YFeC2 in P4/nmm, #129; rVV10 (remark: without LO-TO splitting); highest Γ-point phonon frequency: 1077 cm-1
Pt3Ni3Mg2 in Pmmm; SevenNet-0 (machine-learned potential) (remark: without LO-TO splitting); highest Γ-point phonon frequency: 323 cm-1
CdScAu in P-62m, #189; GGA-PBEsol (remark: without LO-TO splitting); highest Γ-point phonon frequency: 204 cm-1
LiScO2 in R-3m, #166; rigid-ion Morse (force field) (remark: without LO-TO splitting); highest Γ-point phonon frequency: 959 cm-1
ZnSiPAs in Cc, #9; GGA-PBEsol (remark: without LO-TO splitting); highest Γ-point phonon frequency: 473 cm-1
Fe2Co7Ni3 in Cm, #8; EAM (force field) (remark: without LO-TO splitting); highest Γ-point phonon frequency: 312 cm-1
SrSc2HfO6 in P4/mmm; MACE-MPA-0 (machine-learned potential) (remark: without LO-TO splitting); highest Γ-point phonon frequency: 842 cm-1
MnCo2Al5 in I4/mmm, #139; PET-OMat-S (machine-learned potential) (remark: without LO-TO splitting); highest Γ-point phonon frequency: 422 cm-1
HfZrIr2Co2Pb2 in P-4m2, #115; r²SCAN (remark: doubtful: it relaxed to a cell whose proportions differ from the given one's by over 8%; without LO-TO splitting); highest Γ-point phonon frequency: 195 cm-1
SF6 in Im-3m, #229, at p = 6 GPa; r²SCAN+D3(BJ) (remark: without LO-TO splitting); highest Γ-point phonon frequency: 888 cm-1
MgZnSe2 in P-6m2, +3% uniaxial strain along [0001]; PET-MAD-S 1.6+D3(BJ) (machine-learned potential) (remark: without LO-TO splitting); highest Γ-point phonon frequency: 333 cm-1
Li4UO5 in I4/m, #87, biaxially strained by +2.25% in the (001) plane, cell otherwise fixed; HSE (remark: without LO-TO splitting); highest Γ-point phonon frequency: 749 cm-1
C22F14 in C2/m, #12, at p = 8 GPa; PET-OMAD-S+D3(BJ) (machine-learned potential) (remark: without LO-TO splitting); highest Γ-point phonon frequency: 2293 cm-1
C3H20N4O10 in Fmm2, at 1 GPa; rVV10 (remark: without LO-TO splitting); highest Γ-point phonon frequency: 3390 cm-1
LiSbF6 in Fm-3m, #225; GGA-PBEsol (remark: without LO-TO splitting); highest Γ-point phonon frequency: 654 cm-1
Ag4TeSe5 in I4/m, #87; MACE-MPA-0 (machine-learned potential) (remark: without LO-TO splitting); highest Γ-point phonon frequency: 141 cm-1
Co9ZnGa2 in P4/mmm, #123; PET-OMat-S (machine-learned potential) (remark: without LO-TO splitting); highest Γ-point phonon frequency: 255 cm-1
WTiSe4 in Cmmm; PET-MAD-S 1.6 (machine-learned potential) (remark: without LO-TO splitting); highest Γ-point phonon frequency: 313 cm-1
Ta4Ti5 in I4/mmm, #139; PET-OMAD-S (machine-learned potential) (remark: without LO-TO splitting); highest Γ-point phonon frequency: 218 cm-1
YCo2NiGa4 in R-3m; MACE-MPA-0 (machine-learned potential) (remark: without LO-TO splitting); highest Γ-point phonon frequency: 221 cm-1
ScPd6Sn2 in P-62m, #189; GGA-PBEsol (remark: without LO-TO splitting); highest Γ-point phonon frequency: 257 cm-1
Rb3VSeTe3 in R3m, #160; GGA-PBEsol (remark: without LO-TO splitting); highest Γ-point phonon frequency: 373 cm-1
Mg3Pd4In2 in P-3m1, #164; MACE-MPA-0 (machine-learned potential) (remark: without LO-TO splitting); highest Γ-point phonon frequency: 253 cm-1
PtFe2Ni5 in Cmmm; PET-OMat-S (machine-learned potential) (remark: without LO-TO splitting); highest Γ-point phonon frequency: 266 cm-1